We ran rev-vdW-DF2//r2SCAN+rVV10 on GaCl adsorbate on the (101) surface of α-cristobalite SiO2 with a single silanol coverage of 4.9 per nm² (coverage 0.61 per nm², intact) (remark: the same calculation in r2SCAN+rVV10 missed its lab check) and found that its energy of adsorption, negative when adsorption is favorable is -0.61 eV.